Computed values

Calculations on Ta diffusion along the Σ13 (31-40)[0001] symmetric tilt grain boundary in hcp Ru with r²SCAN (remark: this method missed its lab check) yield an activation energy including any defect formation (along [0001]) of 3.21 eV and an activation energy including any defect formation (along [5-720]) of 3.54 eV.